Simulation summary

## O2 adsorbed on bare Rh(111), coverage 1.01 per nm², intact
vdW-DF2 results
shortest O-Rh bond length between adsorbate and surface: 2.00 Å